Compound	Space group	Case	Functional	Remark	Result
LuYLa₂O₆	R3	-	r²SCAN	-	lattice constant a 5.940 Å; lattice constant c 15.48 Å
Ga₂Cu₂MgSr	P-3m1	(11-20)-oriented surface, 4.3 Å thick film	PET-MAD-S 1.6 (machine-learned potential)	-	surface energy 0.98 J/m2
Sn₂Ni	Pnma	-	GGA-PBEsol	-	volume 19.6 Å³/atom
Al₉TaTi₂	C2/m	-	BEEF-vdW	doubtful: it includes the strain energy of another functional's geometry	energy of formation -0.39 eV/atom
InLu₃O₆	R-3	-	GGA-PBEsol	-	energy of formation -3.13 eV/atom
CaMnNiP2	I-4m2	(100) surface, 3.8 Å film	HSE	doubtful	work function 3.49 eV
NiCu2Al2	Cm	-	vdW-DF3-opt2	-	density of states within about 0.2 eV of the Fermi level 0.275 states/eV per atom
kappa-Mo₄Zr₉O₃	-	tantalum substitutional on zirconium (14-fold site), 1 of 18 replaced	GGA-PBEsol	-	substitution energy 0.71 eV